At the GGA-PBE level, orthorhombic SnHfSi₂O₈ (Pmmm) shows a formation energy of -2.3 eV/atom.
According to LDA, trigonal ordered Cd₀.₇₅Zn₀.₂₅S (P3m1) (remark: doubtful: it includes the strain energy of another functional's geometry) has a formation energy of -0.7 eV/atom.
At the GGA-PBE level, TiSiC2 (R3m) (remark: doubtful: it includes the strain energy of another functional's geometry) shows a formation energy of -0.1 eV/atom.
At the BLYP level, L21 AlRu₂Nb shows a formation energy of -0.7 eV/atom.
At the revPBE level, tetragonal TeMoO₆ (I4/m) (remark: doubtful: it includes the strain energy of another functional's geometry) shows a formation energy of -1.2 eV/atom.
At the MACE-MPA-0+D3(BJ) (machine-learned potential) level, LuScTa2O8 (P2) shows a formation energy of -3.5 eV/atom.
According to r2SCAN+rVV10, 3R-MoSSe (remark: doubtful: it includes the strain energy of another functional's geometry) has a formation energy of -0.9 eV/atom.
According to GGA-PBE, tetragonal NiTiSi₂ (P4/mmm) has a formation energy of -0.5 eV/atom.
According to r2SCAN+rVV10, HfZrN2 (C2/m) (remark: doubtful: it includes the strain energy of another functional's geometry) has a formation energy of -2.0 eV/atom.
According to WC, NaInW2O8 (P2) (remark: doubtful: it includes the strain energy of another functional's geometry) has a formation energy of -2.1 eV/atom.
At the vdW-DF-cx level, orthorhombic ordered Sn₀.₅Ge₀.₅O (Cmc2₁) shows a formation energy of -1.3 eV/atom.
According to SevenNet-0 (machine-learned potential), CuGaSSe (I212121) has a formation energy of -0.5 eV/atom.
According to r²SCAN, rhombohedral SnCdMgGeO₆ (R3) has a formation energy of -2.0 eV/atom.
According to GGA-PBEsol, tetragonal TaBa₂ScO₆ (P4/mmm) has a formation energy of -3.3 eV/atom.
According to LDA, cubic Na₂S has a formation energy of -1.2 eV/atom. When it is measured, the formation enthalpy is -364.8 kJ/mol (298 K).
According to GGA-PBEsol, FeSi-type RuGe has a formation energy of -0.3 eV/atom.